First-principles data

stannite-type CuZn₂GaS₄ | r²SCAN+rVV10 | DFT (r2SCAN+rVV10) work of adhesion to the silver (001) surface 1.03 J/m^2
Cu(001) on La2SiO5(−101) (X1 oxyorthosilicate structure) | r²SCAN+rVV10 (remark: this method failed a lab check: a work of adhesion's change between two substrates) | reversible work per unit area to separate the interface into two free surfaces 1.02 J/m^2 | effective work of adhesion min(W_sep, 2γ_metal) 1.02 J/m^2 | wetting angle 120 °
Pnma Ru4Si3(001) on Cc Cu2SnS3(010) | r²SCAN+rVV10 | minimum atom–atom distance between film and substrate 2.17 Å | interface dipole -0.424 eV
KH(100)/Bi₂Te₃(0001) heterostructure | r²SCAN+rVV10 with HSE06 band edges | VBM of KH relative to Bi₂Te₃ 0.288 eV | CBM of KH relative to Bi₂Te₃ 4.53 eV
R-3c Ni3C(01-12) on P-3m1 Ag2BaS2(0001) | r²SCAN+rVV10 with HSE06 band edges (remark: this method failed a lab check: a barrier's change between two metals on one substrate) | electron Schottky barrier 0.0789 eV | hole Schottky barrier 1.91 eV
Pnma LaLuO3(100) on Ia-3 La2O3(110) | r²SCAN+rVV10 | work per unit area to separate the interface into two free surfaces 1.65 J/m^2 | minimum atom–atom distance between film and substrate 2.17 Å | interface dipole 1.18 eV
PbSe(100)/GeSb₂Te₄(0001) interface, coincidence cell 2 | r²SCAN+rVV10 | work per unit area to separate the interface into two free surfaces 0.346 J/m^2 | minimum atom–atom distance between film and substrate 3.49 Å | interface dipole -0.00938 eV
LaBO₃(011)/MoSe₂(0001) interface | r²SCAN+rVV10 | work per unit area to separate the interface into two free surfaces 0.403 J/m^2 | minimum atom–atom distance between film and substrate 3.26 Å | interface dipole -0.216 eV
Ag₂BaSnSe₄(100)/trigonal Si₃N₄(101̄0) heterostructure | r²SCAN+rVV10 with HSE06 band edges | VBM of Ag₂BaSnSe₄ relative to Si₃N₄ 2.39 eV | CBM of Ag₂BaSnSe₄ relative to Si₃N₄ -2.88 eV
Fe(110)/MoN(0001) interface | r²SCAN+rVV10 | reversible work per unit area to separate the interface into two free surfaces 4.28 J/m^2 | effective work of adhesion min(W_sep, 2γ_metal) 4.28 J/m^2 | wetting angle 59.5 ° | interfacial spacing d 1.20 Å
β-AlGaO₃–β-Al₀.₇₅In₀.₂₅GaO₃ heterointerface on a (010) β-Al₀.₂₅Ga₁.₇₅O₃ substrate | a dielectric-dependent hybrid + spin-orbit coupling | CBM of β-Al₀.₇₅In₀.₂₅GaO₃ relative to β-AlGaO₃ -0.570 eV | calculated band gap Eg of β-AlGaO₃ 6.19 eV | calculated band gap Eg of β-Al₀.₇₅In₀.₂₅GaO₃ 5.58 eV
ZrSi on ZnTe(001) | r²SCAN with HSE06 band edges (remark: this method failed a lab check: a barrier's change between two contacts on one III–V crystal; this method failed a lab check: a barrier's change between two nitrides or other such compounds on Si or Ge) | electron Schottky barrier 1.34 eV | hole Schottky barrier 0.621 eV
FeSe₂(010)/Ca₂Si(100) interface | r²SCAN+rVV10 | work per unit area to separate the interface into two free surfaces 2.07 J/m^2 | minimum atom–atom distance between film and substrate 2.47 Å | interface dipole 3.16 eV
amorphous Zr0.6Si0.4O2 on GaN | r²SCAN with hybrid band edges (remark: a learned potential made the glass; this method failed a lab check: barrier for electrons) | conduction band offset (Zr₀.₆Si₀.₄O₂ relative to GaN) 2.08 eV
NaYS₂(0001)/BaMg₂As₂(0001) interface | r²SCAN+rVV10 | work per unit area to separate the interface into two free surfaces 0.485 J/m^2 | minimum atom–atom distance between film and substrate 2.75 Å | interface dipole -1.87 eV
HoAuSn(110)/trigonal SiO₂(011̄1) heterostructure | r²SCAN+rVV10 with HSE06 band edges (remark: 4f levels left out) | VBM of HoAuSn relative to SiO₂ 5.14 eV | CBM of HoAuSn relative to SiO₂ -2.69 eV
I4/mmm ZrH2(101) on P21/c As2Se3(010) | r²SCAN+rVV10 with HSE06 band edges (remark: this method failed a lab check: a barrier's change between two metals on one substrate) | electron Schottky barrier 1.53 eV | hole Schottky barrier 0.438 eV
Pt(110) on an Ag₂SO₄(111) substrate, coincidence cell 4 | r²SCAN+rVV10 with HSE06 band edges (remark: this method failed a lab check: a barrier's change between two metals on one substrate) | electron Schottky barrier 1.86 eV | hole Schottky barrier 1.30 eV
hexagonal CdS(101̄0)/Mg₂Ge(110) interface | r²SCAN+rVV10 | work per unit area to separate the interface into two free surfaces 0.764 J/m^2 | minimum atom–atom distance between film and substrate 2.40 Å | interface dipole 0.905 eV
Ag(001)/tungsten carbide-type TaN(101̄0) interface | r²SCAN+rVV10 | reversible work per unit area to separate the interface into two free surfaces 1.39 J/m^2 | effective work of adhesion min(W_sep, 2γ_metal) 1.39 J/m^2 | wetting angle 85.6 ° | interfacial spacing d 2.24 Å
MgPd(110)/ZnSiO₃(110) interface | r²SCAN+rVV10 (remark: this method failed a lab check: work of separation) | work per unit area to separate the interface into two free surfaces 1.44 J/m^2
SrMg₂N₂(0001)/MoSe₂(0001) interface | r²SCAN+rVV10 | work per unit area to separate the interface into two free surfaces 0.517 J/m^2 | minimum atom–atom distance between film and substrate 2.82 Å | interface dipole -0.729 eV
C2/m TaTe2(20-1) on Cmc21 Zn2PN3(100), fit 2 | r²SCAN+rVV10 | minimum atom–atom distance between film and substrate 2.86 Å | interface dipole -0.160 eV
LaRh₂(111)/Ru(0001) interface | r²SCAN+rVV10 | work per unit area to separate the interface into two free surfaces 3.31 J/m^2 | minimum atom–atom distance between film and substrate 2.63 Å | Φ(LaRh₂) − Φ(Ru) -2.08 eV